r2SCAN+rVV10 predicts that Cd₃PI₃ in Pm has a highest value of the Brillouin figure n⁷p²/(ρv) of 1070.9 10⁻⁹ m² s/kg, an orientation-averaged dn/dp of 30.25 10⁻³ per GPa, a maximum stress-optic constant C of 49.9 per TPa and a maximum M2 (longitudinal acoustic mode) of 58.41 10⁻¹⁵ s³/kg.
r2SCAN+rVV10 gives Rb₂Bi₂S₃F₂ in C2/m a highest value of the Brillouin figure n⁷p²/(ρv) of 1650.4 10⁻⁹ m² s/kg, an orientation-averaged dn/dp of 21.30 10⁻³ per GPa, a maximum stress-optic constant C of 61.4 per TPa and a maximum M2 (longitudinal acoustic mode) of 47.94 10⁻¹⁵ s³/kg.
r2SCAN+rVV10 predicts that Ba₃AsBr₃ in Pm3̄m has a highest value of the Brillouin figure n⁷p²/(ρv) of 1408 10⁻⁹ m² s/kg, an orientation-averaged dn/dp of 32.51 10⁻³ per GPa, a maximum stress-optic constant C of 51.96 per TPa and a maximum M2 (longitudinal acoustic mode) of 56.66 10⁻¹⁵ s³/kg.
r2SCAN predicts that orthorhombic perovskite SmRhO₃ has a highest value of the Brillouin figure n⁷p²/(ρv) of 400.9 10⁻⁹ m² s/kg, an orientation-averaged dn/dp of -4.18 10⁻³ per GPa, a maximum stress-optic constant C of 18.01 per TPa and a maximum M2 (longitudinal acoustic mode) of 21.39 10⁻¹⁵ s³/kg.